[HSE06] Cs2GeTe4 [Pnma, #62]: calculated band gap Eg = 1.01 eV
[HSE06] HgRb2B9Se9 [P-1, #2]: calculated band gap Eg = 2.84 eV
[HSE06] Bi2Ni4Hf3Sb2 [I-42m, #121]: calculated band gap Eg = 0.77 eV
[HSE06] AlIrSi [Amm2, #38]: calculated band gap Eg = 0.00 eV
[HSE06] C9H7NS2 [P2_1/c, #14]: calculated band gap Eg = 3.64 eV
[HSE06] Mn3CrP4O16 [Pm, #6]: calculated band gap Eg = 2.80 eV
[HSE06] GaMgAgF6 [P-31c, #163]: calculated band gap Eg = 4.56 eV
[HSE06] AuBi6O12 [R-3, #148]: calculated band gap Eg = 0.00 eV